First-principles data

r2SCAN+rVV10 gives the etch step (*F)(*PF)GaF2 → the surface without it + GaF3(g) (GaF3 leaving; once the site has reacted with 3 F2) on bare (110) facet of GaP (1.25 nm² supercell) (remark: it's only for a move to another site; the saddle may be that of another motion) an atomic charge of the reacting P atom at the transition state from Bader analysis of 0.31 e and an atomic charge of the reacting F atom at the transition state from Bader analysis of -0.77 e. r2SCAN+rVV10 predicts that the reaction As(CH3)3(g) → As(CH3)2* + CH3* (dissociative adsorption; As(CH3)2 goes to the P atom and CH3 to the In atom) at two bonded surface atoms (bare In and bare P) on clean (110) surface of InP (cell area 1.47 nm²) (remark: charges from the smooth valence density) has an AIM charge of the reacting P atom in the transition structure of -0.85 e, an AIM charge of the reacting In atom in the transition structure of 0.97 e, an AIM charge of the reacting As atom in the transition structure of 0.84 e and an AIM charge of the reacting C atom in the transition structure of -0.40 e.